Holes in the valence band of C10H24BrN2NaO5 [C2, monoclinic] was studied in r²SCAN + SOC (remark: The holes are so heavy that they may hop rather than move in bands, which the calculation assumes), where its Seebeck coefficient α for a doping density of 1e+18/cm³ at 900 K equals 810 μV/K, its Seebeck coefficient α for a doping density of 1e+19/cm³ at 900 K equals 612 μV/K, its Seebeck coefficient α for a doping density of 1e+20/cm³ at 900 K equals 413 μV/K and its Seebeck coefficient α for a doping density of 1e+21/cm³ at 900 K equals 210 μV/K. Within r²SCAN + SOC, conduction-band electrons in Hg2GeSe4 [I-4, tetragonal] (remark: The undoped crystal's own electrons and holes change the coefficient by 10 μV/K or more up to 10¹⁸ per cm³ at 900 K, and the second set's often at heavier doping and lower temperature too. Those values hang on the gap, and on giving electrons and holes the same relaxation time. r2SCAN usually makes a gap too narrow. HSE06 gives these bands a gap of 1.14 eV) is found to have a Seebeck coefficient α for a doping density of 1e+18/cm³ at 900 K of -333 μV/K, a Seebeck coefficient α for a doping density of 1e+19/cm³ at 900 K of -178 μV/K and a Seebeck coefficient α for a doping density of 1e+20/cm³ at 900 K of -75 μV/K.